{"formula": "trigonal In2AlP2Sb", "sg": "P3m1", "case": "In-site Sn (SnIn) (site 3 of 4), 1 in 12", "xc": "HSEsol", "remark": "doubtful: the step to a band edge, which was taken from another method's bands, may not hold here", "calculated energy gap between occupied and unoccupied states [eV]": 0.000}